Simulation summary

Formula; Symmetry; Theory; Remark; Result
hcp Ta; P63/mmc; HSE06; doubtful: it includes the strain energy of another functional's geometry; energy relative to the Pm-3n structure 328.3 meV/atom
Ba2Ca2Hg2AsPBi2; Cm; r²SCAN0; -; calculated band gap 1.03 eV
Ga4CoSc5; P4/mmm; SCAN; -; "density of states within about 0.2 eV of the Fermi level 0.376 states/eV per atom; spin polarisation near the Fermi level 17.84 %; largest spin moment on one atom 1.413 μB"
TaW2Rh; Fm-3m; PBEsol; -; "density 17.26 g/cm³; mean distance to the nearest neighbour 2.730 Å; lattice constant a 6.305 Å; mean distance from the Rh site to its 8 nearest neighbours 2.730 Å"